DFT results

Calculations on the Te_C defect in zinc-blende carborundum (1 × 10²⁰ cm⁻³ defects in the +1 charge state, 1 unpaired electron each, excluding scattering by free carriers) with r²SCAN + T-matrix and Boltzmann transport (remark: this method missed its lab check on dopants that give free carriers; leaves out scattering by the defect's spin or reorientation; may not be converged in the phonon mesh) yield a lattice thermal conductivity at 300 K with defect scattering from the mass difference only of 190 W/m-K.